DFT results

At the r²SCAN level, the (-112) twin boundary of monoclinic ZrO2 (remark: from thin grains and few k-points, so it can be tenths of an eV off; the two grains' band edges are offset, which narrows the gap; a lower structure may exist; may depend on the cell's size) shows a highest filled level measured from the bulk valence band maximum of 0.12 eV and a lowest unoccupied state energy referenced to the bulk conduction-band minimum of 0.01 eV.
At the GGA-PBEsol level, the Σ13 (320)[001] symmetric tilt grain boundary in rock-salt MgO (remark: from thin grains and few k-points, so it can be tenths of an eV off) shows a highest filled level measured from the bulk valence band maximum of 0.29 eV and a lowest unoccupied state energy referenced to the bulk conduction-band minimum of -0.80 eV.